Simulation summary

1. LiCrUSe4 (Imma): r2SCAN meta-GGA average partial charge on lithium by Bader partitioning 0.89 e, average partial charge on chromium by Bader partitioning 1.28 e, average partial charge on uranium by Bader partitioning 1.99 e, average partial charge on selenium by Bader partitioning -1.04 e
2. C6H5AsN2S2 (P-1): r2SCAN+rVV10 heat of formation 0.1 eV/atom
3. BiHg4Se2Cl5 (P21/c): r2SCAN shifted to the HSE06 gap+SOC refractive index for 589 nm light polarised parallel to the b-axis 2.45, refractive index at 7° from [001] at a wavelength of 589 nm 2.56, refractive index nearly perpendicular to (100) at a wavelength of 589 nm 2.70
4. C13H8ClNO3 (P-1): r2SCAN+rVV10 VB1–VB2 splitting 0.07 eV
5. BiCoPa2O8 (I-4): r2SCAN+U shifted to the HSE06 gap calculated E_onset − Eg 0.02 eV, photon energy at which the direct absorption coefficient reaches 10 μm⁻¹ 3.06 eV, linear absorption coefficient (direct transitions, 589 nm) 0.78 per μm, photovoltaic efficiency limit of a 0.5 μm film from direct optical transitions 17.8 %
6. Ca2CuAu3 (Fmmm): r2SCAN meta-GGA spectral reflectance R(λ) at 450 nm 44 %, spectral reflectance R(λ) at 550 nm 53 %, spectral reflectance R(λ) at 633 nm 51 %, spectral reflectance R(λ) at 650 nm 50 %
7. SnP2N4 (Cmm2): r2SCAN meta-GGA per-atom electron population of the occupied N(2p) states 4.3, normalized first moment of the occupied N 2p projected density of states about the VBM -4.07 eV
8. SrIrAl3 (Imma): r2SCAN meta-GGA average partial charge on strontium by Bader partitioning 1.34 e, average partial charge on iridium by Bader partitioning -5.38 e, average partial charge on aluminum by Bader partitioning 1.34 e
9. CrPt6Al (P4/mmm): r2SCAN meta-GGA average partial charge on chromium by Bader partitioning 1.18 e, average partial charge on platinum by Bader partitioning -0.56 e, average partial charge on aluminum by Bader partitioning 2.18 e
10. Zr3WN6 (Cmc21): GW (G₀W₀@r2SCAN) calculated Eg (direct) 2.88 eV, quasiparticle residue at the top of the valence band 0.76, quasi-particle pole strength at the conduction band bottom 0.79, calculated band gap with SOC 2.56 eV, calculated direct band gap with SOC 2.87 eV
11. Sr4BiS2 (Cmcm): r2SCAN+rVV10 electron effective mass along the a axis 0.23 m0, electron effective mass me* along the b direction 0.40 m0, electron mass parallel to the c-axis 0.85 m0
12. CsZn3F9 (P6/mmm): r2SCAN meta-GGA ρλ along the worst axis 28.3 ×10⁻¹⁶ Ω m²